DFT results

According to DFT (r2SCAN), Ag2IrO5 (C2/c) has a calculated band gap with SOC of 0.00 eV.
At the r²SCAN+rVV10 level, CsAgGa2Br8 (P-3) shows an atomic volume of 31.5 A^3/atom.
At the DFT (r2SCAN) level, Hf4C2AsP (P-6m2) shows a bare plasma frequency ωpl of 4.43 eV, an rms band velocity at the Fermi level of 5.26 ×10⁵ m/s, an electrical resistivity times electron MFP of 13.6 ×10⁻¹⁶ Ω m², a minimum plasma frequency of 1.78 eV, a maximum plasma energy ħω_p of 5.28 eV and a ρ × λ (best axis) of 9.71 ×10⁻¹⁶ Ω m².
According to DFT (r2SCAN), Ca2IrSi3 (Fmmm) has an ε″ (interband, 3 eV) of 11 and an ε″ (interband, 5 eV) of 5.4.
At the r²SCAN+U+rVV10 level, CoU2F10·8H2O (P21/c) shows an E_f of -2.00 eV atom⁻¹.
According to r²SCAN shifted to the HSE06 gap, Pm3MgAlS7 (P63) (remark: 4f levels left out) has a photon energy at which the direct absorption coefficient reaches 1 μm⁻¹ of 3.81 eV, a calculated offset of the absorption onset above the band gap of 0.35 eV, a photon energy at which the direct absorption coefficient reaches 10 μm⁻¹ of 4.03 eV, an α at 589 nm (direct transitions only) of 0.00 per μm and an ideal PCE at 0.5 μm absorber thickness (direct transitions only) of 0.3 %.
At the DFT (r2SCAN) level, Sr2BiZrO6 (P21/c) shows a ρλ along the worst axis of 33.0 ×10⁻¹⁶ Ω m².
According to DFT (r2SCAN), Zr2TaMn (P4mm) has a ρλ along the worst axis of 14.2 ×10⁻¹⁶ Ω m².
According to DFT (r2SCAN), LaCe2CuN4 (Cmcm) has a r2SCAN Eg w/o SOC of 1.25 eV.
According to DFT (r2SCAN), V3W13 (Amm2) has a number of 3d electrons per vanadium atom in filled states of 3.9, an occupied V 3d band centre relative to EF of -1.81 eV, a number of 5d electrons per tungsten atom in filled states of 5.0 and an occupied W 5d band centre relative to EF of -2.89 eV.
According to hybrid DFT (HSE06), ThPuO4 (R-3m) has a calculated band gap Eg of 2.97 eV.
According to r²SCAN+rVV10, Y6GaBi2 (P-62m) has a total spin mag. moment incl. SO coupling of 6.02 μB per formula unit.
At the DFT (r2SCAN) level, Ba2Ni9B6 (R-3c) shows a R(450 nm) of 45 %, a R(550 nm) of 48 %, a R(633 nm) of 51 % and a R(650 nm) of 52 %.
According to DFT (r2SCAN), calcium disulfide (CaS2) (I4/mcm) has an average volume of calcium atoms by Bader partitioning of 13.2 Å³ and an average volume of sulfur atoms by Bader partitioning of 24.9 Å³.
At the DFT (r2SCAN) level, ScGa2Al6 (C2/m) shows a number of 3p electrons per aluminum atom in filled states of 2.0 and an occupied Al 3p band centre relative to EF of -4.27 eV.
At the DFT (r2SCAN) level, Hf3ZrZnGa11 (P4mm) shows a DOS at the Fermi level of 0.22 per eV per atom.